| Crystal | Case | Method | Remark | Distance from the Au atom to its nearest neighbour, Si (charge +2) [Å] |
|---|---|---|---|---|
| FeSi-type RuSi | Au interstitial defect (Au<sub>i</sub>) | HSE06 | this charge state isn't settled | 2.21 |